Simulation summary

freestanding (0001)-oriented film of wurtzite ZnO (P63mc, 6 cation layers thick), 1 H⁺ on the negative surface balanced by as many OH⁻ on the positive surface, adsorbed in a 36 Å² (2×2) cell
functional: r2SCAN+rVV10
remark: not checked against measurements; unsure, as the film's gap is nearly or fully closed in r2SCAN+rVV10; rough
triplet energy relative to the singlet: 1.8 eV

freestanding Hf0.5Zr0.5O2 membrane with (100) faces and 6 cation layers, derived from the antipolar orthorhombic Pbca polymorph, orientation referred to a 10.0 Å × 5.2 Å × 5.1 Å cell, cation planes alternately Hf and Zr, peroxide formed by adding 2 O per 27 Å² to each face
functional: r2SCAN+rVV10
remark: not checked against measurements; rough
triplet energy relative to the singlet: 3.2 eV